First-principles data

Q: What does r2SCAN+rVV10 give for BaSbTe3 (P212121)?
A: The barium 5p occupation number per atom is 6.0, the barium 5p band centre (filled states only, valence band top at zero) is -13.13 eV, the antimony 5s occupation number per atom is 1.9, the antimony 5s band centre (filled states only, valence band top at zero) is -8.88 eV, the antimony 5p occupation number per atom is 2.7 and the tellurium 5s occupation number per atom is 1.9.

Q: What does r2SCAN give for Sc2Pt4GaAl (P4/mmm)?
A: The reflectivity (450 nm) is 30 %, the reflectivity (550 nm) is 47 %, the reflectivity (633 nm) is 74 % and the reflectivity (650 nm) is 76 %.

Task: estimate the r2SCAN+SOC result for CH6N2 (P21/c).
Answer: SOC-corrected r2SCAN band gap 4.37 eV

Q: What does r2SCAN+rVV10 give for BaScTe3 (Pnma)?
A: The volume is 33.1 Å^3/atom.